Simulation summary

When Co4TaB2 (Cmmm) is calculated with r²SCAN, the mean Bader basin volume (Ta) is 12.0 Å³, the mean Bader basin volume (Co) is 9.9 Å³ and the mean Bader basin volume (B) is 8.7 Å³. When Ni4Cu3YO12 (Im-3) is calculated with r2SCAN+U, the computed band gap is 0.00 eV. We ran r2SCAN+U on V4MgO10 (P-1) and found that its shear modulus is 34.5 GPa, its Young's modulus is 88.4 GPa, its Poisson ratio is 0.28, its density is 3.18 g/cm³, its hydrostatic bulk modulus is 55.3 GPa and its universal anisotropy index is 2.0. When LaCeBr4 (P2/m) is calculated with r2SCAN+rVV10, the nearest neighbours (Ce–Br) is 3.01 Å and the nearest neighbours (La–Br) is 3.03 Å.